Simulation summary

1. bare tetragonal SrTiO3(001), TiO2-ended, ordered monolayer of the thiol C18H38S (R-SH → RS* + H*, R = octadecyl, H* on a surface anion), 3.3 molecules per nm², 1 per cell: rev-vdW-DF2 (remark: this kind of calculation missed its lab check; such changes were mostly too negative) Φ_coated − Φ_uncoated (step in E_vac at zero band bending) 0.17 eV
2. pristine Ni(111), ordered monolayer of the alkyne C14H26 (R-C≡CH → RCC* + ½ H2, R = dodecyl), packing density 5.5 molecules/nm², 2 per supercell: r2SCAN+rVV10 on rev-vdW-DF2 geometries (remark: this kind of calculation missed its lab check; such changes were mostly too negative) WF shift vs. uncoated substrate -1.26 eV
3. bare (11̄02)-oriented α-Al₂O₃ substrate, ordered monolayer of the alcohol C8H18O (R-OH → RO* + H*, R = octyl, H* on a surface anion), packing density 2.74 molecules/nm², 2 per supercell: rev-vdW-DF2 (remark: this kind of calculation missed its lab check; such changes were mostly too negative) Φ_coated − Φ_uncoated (step in E_vac at zero band bending) -0.54 eV
4. bare Au(111), ordered monolayer of the carboxylic acid C12H25NO2 (R-COOH → RCOO* + ½ H2, R = 11-aminoundecyl), 3.92 molecules per nm², 2 per cell: r2SCAN+rVV10 on rev-vdW-DF2 geometries (remark: this kind of calculation missed its lab check; such changes were mostly too negative; without the herringbone reconstruction) WF shift vs. uncoated substrate -0.30 eV